With RPBE at r2SCAN's lattice, we obtain for the (N_O + Al_Y) complex in cubic yttria (Ia-3, no. 206) (q = 0, point group C1) an average distance between the defect Al atom and 3 neighboring O atoms of 1.875 angstrom and a bond length r(N–Al) in the defect centre of 1.945 angstrom.